Calculated properties

Ga3AlN3As (space group Cm) / BEEF-vdW / electronic DOS in a window of about ±0.4 eV centered on the Fermi energy 0.042 states/eV per atom